DFT results

At the HSE06+D3 level, a sheet of AgAuCl4 (space group C2/c) (2 layers) shows an average distance from each atom to its closest neighbor of 2.353 angstrom, a thickness between the outermost atoms of 8.588 angstrom and a mean interlayer distance of 5.591 angstrom.
According to r²SCAN, the (100) surface of LaOsGe3 (space group I4mm) (4.4 Å film) has an average distance from each atom to its closest neighbor of 2.583 angstrom, a film thickness measured between the outermost atomic centers of 2.592 angstrom and a minimum distance between any two atoms of 2.434 angstrom.